DFT results

[DFT-HSE06] Al8Au (001) surface (space group I4/mmm), 8.0 Å film: DOS near E_F (about ±0.2 eV) = 0.358 states/eV per atom
[MGGAC] L21 AlPd2Hf (110) surface, 4.5 Å film: DOS near E_F (about ±0.2 eV) = 0.893 states/eV per atom
[DFT-HSE06] Pd3Co5 (11-20) surface (space group P3m1), 6.5 Å film (remark: doubtful: the run may have ended in a false, metastable or unconverged electronic or spin state): DOS near E_F (about ±0.2 eV) = 0.206 states/eV per atom, spin polarization near E_F = 18.02 %, max. atomic spin moment m_s = 2.259 μ_B
[mTASK] Pd4HfSc3 (11-20) surface (space group R-3m), 4.6 Å film (remark: doubtful): DOS near E_F (about ±0.2 eV) = 0.775 states/eV per atom
[DFT-r2SCAN] TaNbMo2 (space group P4/mmm): DOS near E_F (about ±0.2 eV) = 0.595 states/eV per atom, ⟨v_F⟩ = 7.358 10⁵ m/s
[DFT-r2SCAN] Mg6AgAl (space group I4/mmm), (100) surface, 8.9 Å film (remark: doubtful): DOS near E_F (about ±0.2 eV) = 0.365 states/eV per atom
[DFT (LDA)] FeCoPd2 (space group I4/mmm), (100) surface, 5.6 Å film: DOS near E_F (about ±0.2 eV) = 1.310 states/eV per atom, spin polarization near E_F = -77.53 %, max. atomic spin moment m_s = 3.186 μ_B
[DFT-HSE06] InFeHf2 (110) surface (space group P4/mmm), 10.7 Å film: DOS near E_F (about ±0.2 eV) = 0.496 states/eV per atom
[DFT (LDA)] AlAu8 (space group I4/mmm): DOS near E_F (about ±0.2 eV) = 0.301 states/eV per atom
[r²SCAN+rVV10] Fe2NbTe3 (space group P21/m), isolated sheet, 2 layers: DOS near E_F (about ±0.2 eV) = 0.294 states/eV per atom, spin polarization near E_F = -31.66 %, max. atomic spin moment m_s = 2.849 μ_B
[r²SCAN+SOC] Pd4SrSi2 (001) surface (space group P42/mnm), 3.8 Å film (remark: doubtful): DOS near E_F (about ±0.2 eV) = 0.648 states/eV per atom
[DFT-PBEsol] Fe2YGe2 (100) surface (space group I4/mmm), 7.9 Å film: DOS near E_F (about ±0.2 eV) = 0.734 states/eV per atom, spin polarization near E_F = -18.52 %, max. atomic spin moment m_s = 1.905 μ_B
[BEEF-vdW] Mg5Pd4Sn (space group P4/mmm), (110) surface, 6.6 Å film: DOS near E_F (about ±0.2 eV) = 0.435 states/eV per atom
[DFT-PBEsol] Al2RhNb, slab model of the (110) surface, about 8 Å thick (on the ordered crystal's own axes), with Co for the outermost Al: DOS near E_F (about ±0.2 eV) = 1.125 states/eV per atom, spin polarization near E_F = -6.22 %, max. atomic spin moment m_s = 0.390 μ_B
[DFT-HSE06] SnCu3Pt4 (space group I4/mmm): DOS near E_F (about ±0.2 eV) = 0.254 states/eV per atom
[DFT-r2SCAN] α-elemental chromium (311) surface, 3.8 Å film (remark: doubtful): DOS near E_F (about ±0.2 eV) = 0.688 states/eV per atom, spin polarization near E_F = -9.05 %, max. atomic spin moment m_s = 3.626 μ_B